First-principles data

Calculations on a Ga atom (bonded to 5 O; to 4 O without the defect; 2.41 Å from the defect) at interstitial H (charge +1; as a hydroxyl; nearest metals Ga at 2.4 Å, Zn at 2.6 Å, In at 2.7 Å, Ga at 3.2 Å and Zn at 3.3 Å) in amorphous InGaZnO4 of low density (4.75 g/cm³) with r2SCAN meta-GGA (remark: not checked against measurements; a learned potential made the glass; includes a lasting rearrangement of the glass; without the cell's charged background, about 0.2 eV higher per unit of positive charge; with the core hole its sign may differ) yield an initial-state Ga 1s core-level binding energy shift relative to the Ga average in the defect-free film of -0.04 eV and an initial-state Ga 1s core-level binding energy shift relative to the same atom in the defect-free structure of -0.40 eV.

Calculations on a Ga atom (bonded to 4 O; 2.34 Å from the defect) at interstitial H (charge +1; as a hydroxyl; nearest metals Ga at 2.3 Å, Zn at 2.6 Å, Zn at 2.6 Å, Ga at 3.1 Å and Zn at 3.1 Å) in amorphous Ga-Zn oxide (Ga:Zn = 2:1) with r2SCAN meta-GGA (remark: not checked against measurements; a learned potential made the glass; without the cell's charged background, about 0.2 eV higher per unit of positive charge; with the core hole its sign may differ) yield an initial-state Ga 1s core-level binding energy shift relative to the Ga average in the defect-free film of 0.17 eV and an initial-state Ga 1s core-level binding energy shift relative to the same atom in the defect-free structure of 0.60 eV.

With r2SCAN meta-GGA, we obtain for a Ga atom (bonded to 5 O; 3.95 Å from the defect) at an O vacancy holding two H (charge +2; as one H on metal and a hydroxyl; the missing O was bonded to 3 Ga and 1 Zn; nearest metals Ga at 1.8 Å, Ga at 2.0 Å, Ga at 2.4 Å, Zn at 2.7 Å and Ga at 3.5 Å) in non-crystalline In–Ga–Zn oxide with [In]:[Ga]:[Zn] = 1:4:1 (remark: not checked against measurements; a learned potential made the glass; without the cell's charged background, about 0.2 eV higher per unit of positive charge; with the core hole its sign may differ) an initial-state Ga 1s core-level binding energy shift relative to the Ga average in the defect-free film of 0.11 eV and an initial-state Ga 1s core-level binding energy shift relative to the same atom in the defect-free structure of 0.09 eV.

With r2SCAN meta-GGA, we obtain for a Ga atom (bonded to 4 O; 2.51 Å from the defect) at an O vacancy (charge +2; the missing O was bonded to 3 Ga; nearest metals Ga at 2.2 Å, Ga at 2.4 Å, Ga at 2.5 Å, Ga at 2.5 Å and Ga at 2.8 Å) in amorphous ternary oxide containing gallium and zinc in a mole ratio of 5 to 1 (remark: not checked against measurements; a learned potential made the glass; includes a lasting rearrangement of the glass; without the cell's charged background, about 0.2 eV higher per unit of positive charge; with the core hole its sign may differ) an initial-state Ga 1s core-level binding energy shift relative to the Ga average in the defect-free film of -0.30 eV and an initial-state Ga 1s core-level binding energy shift relative to the same atom in the defect-free structure of -0.39 eV.

With r2SCAN meta-GGA, we obtain for a Ga atom (bonded to 4 O; to 5 O without the defect; 3.96 Å from the defect) at an O vacancy holding one H (charge -1; as H on metal; the missing O was bonded to 1 In and 2 Ga; nearest metals Ga at 1.3 Å, Ga at 2.0 Å, In at 2.2 Å, Ga at 3.5 Å and Ga at 3.6 Å) in amorphous ternary oxide containing indium and gallium in a mole ratio of 1 to 5 (remark: not checked against measurements; a learned potential made the glass; metals trap two of the electrons, and in HSE06 such forms are almost never as stable as charge +1; without the cell's charged background, about 0.2 eV higher per unit of positive charge; with the core hole its sign may differ) an initial-state Ga 1s core-level binding energy shift relative to the Ga average in the defect-free film of 0.07 eV and an initial-state Ga 1s core-level binding energy shift relative to the same atom in the defect-free structure of 0.07 eV.

Calculations on a Ga atom (neighbours O at 1.84, 1.95, 1.99 and 2.02 Å; H at 1.71 Å; nearest metal Ga at 2.97 Å; 1.71 Å from the defect) at an O vacancy holding one H (charge +1; as H on metal; the missing O was bonded to 3 In and 1 Ga; nearest metals Ga at 1.9 Å, In at 2.1 Å, In at 2.3 Å, In at 2.7 Å and In at 3.6 Å) in amorphous ternary oxide containing indium and gallium in a mole ratio of 1 to 2 with r2SCAN meta-GGA (remark: not checked against measurements; a learned potential made the glass; without the cell's charged background, about 0.2 eV higher per unit of positive charge; with the core hole its sign may differ) yield an initial-state Ga 1s core-level binding energy shift relative to the Ga average in the defect-free film of 0.64 eV and an initial-state Ga 1s core-level binding energy shift relative to the same atom in the defect-free structure of 0.34 eV.

Calculations on a Ga atom (with a share of the trapped electrons; neighbours O at 1.86, 1.97 and 2.11 Å; nearest metal Zn at 2.59 Å; 1.55 Å from the defect) at an O vacancy (charge 0; the missing O was bonded to 2 Ga and 1 Zn; nearest metals Ga at 1.6 Å, Zn at 1.7 Å, Ga at 2.8 Å, Zn at 3.0 Å and Ga at 3.2 Å) in amorphous ternary oxide containing gallium and zinc in a mole ratio of 1 to 1 with r2SCAN meta-GGA (remark: not checked against measurements; a learned potential made the glass; with the core hole its sign may differ) yield an initial-state Ga 1s core-level binding energy shift relative to the Ga average in the defect-free film of 0.06 eV and an initial-state Ga 1s core-level binding energy shift relative to the same atom in the defect-free structure of -0.16 eV.